First-principles data

We ran r2SCAN+rVV10 on a polar o-phase (Pca21) Hf0.5Zr0.5O2 (111) film with 5 layers of metal ions and vacuum on both sides (polarization along the c axis, alternating Hf/Zr layers, bare surfaces) (remark: not checked against measurements) and found that its mean bond length of O bound to 2 cations (at the polarization's positive face) is 2.05 Å, its mean Bader charge of O bound to 2 cations (at the polarization's positive face) is -1.30 e, its mean bond length of O bound to 3 cations (at the polarization's positive face) is 2.15 Å, its mean Bader charge of O bound to 3 cations (at the polarization's positive face) is -1.34 e, its mean bond length of O bound to 4 cations (at the polarization's positive face) is 2.18 Å and its mean Bader charge of O bound to 4 cations (at the polarization's positive face) is -1.35 e.

We ran r2SCAN+rVV10 on a free-standing (201) slab of antipolar orthorhombic (Pbca) HfO2 with 3 cation layers (Miller indices referred to a 10.0 × 5.2 × 5.0 Å cell, clean surface) (remark: not checked against measurements; the film left that phase as it relaxed, and what it became depends on the search) and found that its mean bond length of O bound to 2 cations (at the surface) is 2.02 Å, its mean Bader charge of O bound to 2 cations (at the surface) is -1.29 e, its mean bond length of O bound to 3 cations (at the surface) is 2.14 Å and its mean Bader charge of O bound to 3 cations (at the surface) is -1.29 e.

When an unsupported 8-cation-layer ZrO2 (110) slab cleaved from the monoclinic P21/c phase (ε∥ = +3% (biaxial), no surface passivation) is calculated with r2SCAN+rVV10 (remark: not checked against measurements), the mean bond length of O bound to 2 cations (at the surface) is 2.00 Å, the mean Bader charge of O bound to 2 cations (at the surface) is -1.25 e, the mean bond length of O bound to 3 cations (at the surface) is 2.14 Å and the mean Bader charge of O bound to 3 cations (at the surface) is -1.32 e.